DFT results

- Ti4AuN3 (space group No. 194), Cl substitutional on N (ClN) (site 1 of 2), 4.17% Cl-doped: mBEEF average DOS within approximately ±0.4 eV of the Fermi level 0.458 states/eV per atom
- Zr8NO3 (space group C2/m): rMS-RPBEl average DOS within approximately ±0.4 eV of the Fermi level 0.458 states/eV per atom
- Au4In2SnSb (space group No. 139), Pb substitutional on Sn (PbSn), 1 out of 4: hybrid DFT (HSE06) average DOS within approximately ±0.4 eV of the Fermi level 0.352 states/eV per atom
- Fe5Co3B8 (space group No. 8), Cu substitutional on Fe (CuFe) (site 2 of 4), 1 out of 10: DFT (r2SCAN) (remark: doubtful: the cells may be in different spin or electronic states, so their differences needn't come from the stated change) average DOS within approximately ±0.4 eV of the Fermi level 0.459 states/eV per atom, spin polarisation of the electronic states near the Fermi level -25.96 %, total magnetization of the cell 10.85 Bohr magnetons, maximum local spin moment 2.096 Bohr magnetons
- NbRhNi4 (space group No. 216), Ta substitutional on Nb (TaNb), 1 out of 4: DFT (r2SCAN) average DOS within approximately ±0.4 eV of the Fermi level 1.075 states/eV per atom
- Ba2SrTaO6 (space group P21/c): HSE12 average DOS within approximately ±0.4 eV of the Fermi level 0.450 states/eV per atom
- CaMgGa2 (space group No. 123), Ag substitutional on Mg (AgMg), 1 out of 8: optPBE-vdW average DOS within approximately ±0.4 eV of the Fermi level 0.345 states/eV per atom
- Hf3Zr3Ga2O2 (space group No. 8): hybrid DFT (HSE06) average DOS within approximately ±0.4 eV of the Fermi level 0.403 states/eV per atom, formation energy referenced to the Cmcm phases of Zr3GaO and Hf3GaO 2.184 meV/atom
- Zr2Co3Si4 (space group Cmce): hybrid DFT (HSE06) average DOS within approximately ±0.4 eV of the Fermi level 0.351 states/eV per atom
- TiCo4Al3 (space group No. 139), neutral Co-on-Al antisite defect (CoAl) (site 2 of 2), simulation box of 32 atoms: DFT-PBEsol average DOS within approximately ±0.4 eV of the Fermi level 0.702 states/eV per atom, maximum local spin moment 1.467 Bohr magnetons
- PdIn2 (space group No. 12): hybrid DFT (HSE06) average DOS within approximately ±0.4 eV of the Fermi level 0.315 states/eV per atom
- Au4AgIn3Bi2 (space group No. 156), Sn substitutional on Bi (SnBi) (11-fold site), 1 out of 6: SG4 average DOS within approximately ±0.4 eV of the Fermi level 0.378 states/eV per atom
- Zr6FeAs2 (space group No. 157), Ge substitutional on As (GeAs), 1 out of 6: DFT (r2SCAN) average DOS within approximately ±0.4 eV of the Fermi level 0.894 states/eV per atom
- Pt2NiCuAl6 (space group No. 156), neutral Al vacancy (VAl) (next to 3 Cu and 3 Pt), simulation box of 30 atoms: HLE17 average DOS within approximately ±0.4 eV of the Fermi level 0.248 states/eV per atom
- HfTa2MoC3 (space group No. 8): hybrid DFT (HSE06) average DOS within approximately ±0.4 eV of the Fermi level 0.166 states/eV per atom
- La5Ag2Sn (space group No. 140), neutral La vacancy (VLa) (14-fold site), simulation box of 32 atoms: r2SCAN+SOC average DOS within approximately ±0.4 eV of the Fermi level 1.200 states/eV per atom
- SrCa2Mg9 (space group No. 166), neutral Sr-on-Mg antisite defect (SrMg) (site 2 of 3), simulation box of 48 atoms: DFT (r2SCAN) average DOS within approximately ±0.4 eV of the Fermi level 0.575 states/eV per atom
- Sc4CSb2 (space group No. 139), neutral Sc vacancy (VSc) (10-fold site), simulation box of 35 atoms: hybrid DFT (HSE06) average DOS within approximately ±0.4 eV of the Fermi level 0.554 states/eV per atom
- BaLaPd2Sb2 (space group No. 164), Pb substitutional on Sb (PbSb), 1 out of 8: DFT-PBEsol average DOS within approximately ±0.4 eV of the Fermi level 0.454 states/eV per atom
- BaMgAg2In2 (space group No. 164), Pb substitutional on In (PbIn), 25% Pb-doped: r2SCAN+SOC average DOS within approximately ±0.4 eV of the Fermi level 0.444 states/eV per atom
- cubic TaC, Na substitutional on Ta (NaTa), 1 out of 27: HISS average DOS within approximately ±0.4 eV of the Fermi level 0.211 states/eV per atom
- Ti3MoCo2 (space group No. 65): DFT-PBEsol average DOS within approximately ±0.4 eV of the Fermi level 0.817 states/eV per atom, spin polarisation of the electronic states near the Fermi level 0.75 %, maximum local spin moment 0.271 Bohr magnetons
- RhNi3Se8 (space group No. 164): SOGGA11 average DOS within approximately ±0.4 eV of the Fermi level 0.456 states/eV per atom
- Ca6RuO8 (space group No. 225), Fe substitutional on Ru (FeRu), 1 out of 4: r2SCAN+rVV10 average DOS within approximately ±0.4 eV of the Fermi level 0.157 states/eV per atom, spin polarisation of the electronic states near the Fermi level -99.95 %, total magnetization of the cell 12 Bohr magnetons, maximum local spin moment 4.053 Bohr magnetons
- LaRhSiN (space group P4/nmm), neutral Si-on-Rh antisite, 32-atom cell: DFT (r2SCAN) average DOS within approximately ±0.4 eV of the Fermi level 0.334 states/eV per atom
- V12RuGe3 (space group No. 47), neutral vanadium vacancy (Vac(V)) (site 3 of 5), simulation box of 32 atoms: DFT (r2SCAN) average DOS within approximately ±0.4 eV of the Fermi level 0.937 states/eV per atom
- Hf2Ir2CoNiAl2 (space group No. 115), Ru substitutional on Ir (RuIr) (site 1 of 2), 1 out of 8: r2SCAN+rVV10 (remark: doubtful) average DOS within approximately ±0.4 eV of the Fermi level 0.372 states/eV per atom, spin polarisation of the electronic states near the Fermi level 32.54 %, total magnetization of the cell 4.047 Bohr magnetons, maximum local spin moment 1.349 Bohr magnetons
- SrAg2GaSn (space group No. 107): DFT-PBEsol average DOS within approximately ±0.4 eV of the Fermi level 0.426 states/eV per atom
- TiVMo6 (space group P4/mmm): DFT (r2SCAN) average DOS within approximately ±0.4 eV of the Fermi level 0.621 states/eV per atom
- MgTi2O4 (space group I41/amd), Mn substituting for Ti, 1 in 8: DFT (r2SCAN) average DOS within approximately ±0.4 eV of the Fermi level 0.262 states/eV per atom, spin polarisation of the electronic states near the Fermi level 63.39 %, total magnetization of the cell 10.85 Bohr magnetons, maximum local spin moment 4.303 Bohr magnetons
- BaPtBi (space group No. 187): DFT-PBEsol average DOS within approximately ±0.4 eV of the Fermi level 0.650 states/eV per atom
- CrIr3 (space group No. 59), neutral Ir vacancy (VIr) (site 1 of 2), simulation box of 32 atoms: DFT-PBEsol average DOS within approximately ±0.4 eV of the Fermi level 0.862 states/eV per atom, spin polarisation of the electronic states near the Fermi level 3.65 %, total magnetization of the cell 0.939 Bohr magnetons, maximum local spin moment 0.452 Bohr magnetons